L21 Zn2AuCu by PBEsol (remark: doubtful: it includes the strain energy of another functional's geometry) -> mixing energy relative to CuZn and AuZn in the Pm-3m structure 6.613 meV atom⁻¹